Simulation summary

1. trigonal LiTlGeF₆ (space group P312): r2SCAN Tl 6s orbital occupancy per atom 1.9, barycentre of the filled part of the Tl 6s band referenced to the valence band edge Ev -1.23 eV, Tl 6p orbital occupancy per atom 0.3, barycentre of the filled part of the Tl 6p band referenced to the valence band edge Ev -3.24 eV, Ge 4s orbital occupancy per atom 0.5, barycentre of the filled part of the Ge 4s band referenced to the valence band edge Ev -7.68 eV